DFT results

With DFT (PBEsol), we obtain for the Pt2Sn5 (10-11) surface (#166) (3.9 Å thick layer) a density of states within about 0.2 eV of the Fermi level of 0.561 states/eV per atom.
With DFT (LDA), we obtain for a film, in (110) orientation, of CaY2Ru (≈10-Å-thick layer, indices in the ordered crystal's lattice basis) a density of states within about 0.2 eV of the Fermi level of 0.985 states/eV per atom.